Calculated properties

Q: What does HSE give for CaSiOSe<sub>2</sub> (P2<sub>1</sub>2<sub>1</sub>2<sub>1</sub>)?
A: The Debye temperature from elastic constants is 295.6 K.

Task: estimate the r²SCAN result for Pt2Al3 (P-3m1) (-1.2% uniaxial strain along [0001]).
Answer: mean lateral strain ε<sub>lat</sub> 0.321 %

Task: estimate the PET-OMat-S (machine-learned potential) result for Al<sub>4</sub>InNAs<sub>4</sub> (R3m).
Answer: single-crystal elastic constant C11 -415.2 GPa, single-crystal elastic constant C12 569.6 GPa, single-crystal elastic constant C13 40.95 GPa, single-crystal elastic constant C33 153.8 GPa and single-crystal elastic constant C44 -12.57 GPa

Q: What does GGA-PBEsol give for osmium nickel fluoride (OsNiF<sub>6</sub>) (R-3)?
A: The average volume per atom is 12.4 A^3/atom.

Task: estimate the PET-OMAD-S (machine-learned potential) result for intermetallic ZrAl<sub>6</sub> (C2/m) (remark: doubtful: the cell is unstable against strain in DFT).
Answer: K<sub>0</sub> 70 GPa

Q: What does GW (G0W0 from PBE) give for a nanosheet of tin indium bismuth telluride (SnInBiTe<sub>4</sub>)?
A: The calculated E<sub>g</sub> is 0.55 eV.

Task: estimate the r2SCAN+D3(BJ) result for ReW<sub>2</sub>SSe<sub>5</sub> (Cm).
Answer: ⟨d⟩ from the W site to its 6 NNs 2.512 Å

Q: What does PET-MAD-S 1.6 (machine-learned potential) give for SnGeSc4Se8 (R3m)?
A: The average volume per atom is 26.7 A^3/atom.

Q: What does GGA-PBEsol give for calcium copper oxide (CaCuO<sub>2</sub>) (Cmmm) (under biaxial strain of +1.5% in the (010) plane)?
A: The average volume per atom is 11.8 A^3/atom.

Q: What does PET-MAD-S 1.6 (machine-learned potential) give for In<sub>4</sub>GaP<sub>4</sub>Bi (R3m) ((0001) biaxial strain, ε<sub>∥</sub> = -3%, ε<sub>⊥</sub> = 0)?
A: The strain energy per atom is 21.66 meV per atom and the mean in-plane stress (negative in compression) is -4.591 GPa.

Q: What does evGW0@r2SCAN give for Hf2PtS2Se4 (Cm) (-1% uniaxial strain along [001])?
A: The calculated E<sub>g</sub> (direct) is 1.826 eV.

Task: estimate the r²SCAN result for GaMn<sub>4</sub>C<sub>2</sub>As (P-6m2) (at p = 4.5 GPa) (remark: doubtful: two programs disagree under PBEsol).
Answer: k (589 nm) 3.008